Compound & System & Functional & Remark & ΔE$_{f}$ (vs. CH$_{4}$(g), HI(g), H$_{2}$(g)) [eV] \\
\hline
CH$_{2}$CH$_{2}$I on PF$_{3}$/Ru(0001) at a precoverage of 2.9 PF$_{3}$/nm² & A = 1.02 nm² & RPBE//rev-vdW-DF2 & the same calculation in rev-vdW-DF2 missed its lab check on clean surfaces; an adsorbed state may be short-lived & 2.12 \\